| formula | space group | theory | shortest Ni–X distance (X in the first shell) [Å] | distance from nickel to the furthest atom in its first coordination sphere [Å] |
|---|---|---|---|---|
| Ni₂PdIrSi₄ | No. 6 | DFT-PBEsol | 2.271 | 2.834 |
| Fe7Co5Ni2 | P2/m | DFT-PBEsol | 2.395 | 2.786 |
| Pt<sub>2</sub>Ni<sub>6</sub>GeSi<sub>7</sub> | Pm | DFT-PBE | 2.245 | 2.853 |
| Ni<sub>3</sub>Al<sub>4</sub> | C2/m | DFT-PBEsol | 2.375 | 2.490 |
| Ti<sub>4</sub>Ni<sub>4</sub>GeSi<sub>3</sub> | Pm | DFT-PBEsol | 2.271 | 2.914 |
| NiCu5 | C2/m | DFT (r2SCAN) | 2.508 | 2.521 |
| CoPd<sub>2</sub>NiGe<sub>4</sub> | Pm | DFT (LDA) | 2.393 | 2.887 |
| PtNiSi<sub>2</sub> | Pm | DFT-PBEsol | 2.318 | 3.031 |
| Ag<sub>2</sub>Ni<sub>3</sub>Sn<sub>2</sub> | C2/m | DFT-PBEsol | 2.516 | 2.677 |
| W<sub>4</sub>FeNiB<sub>4</sub> | C2/m | DFT-PBEsol | 2.084 | 2.084 |
| PdNi<sub>3</sub>Ge<sub>4</sub> | Pm | DFT-PBE | 2.332 | 2.888 |
| PtNi<sub>3</sub>GeSi<sub>3</sub> | Pm | DFT-PBEsol | 2.239 | 2.819 |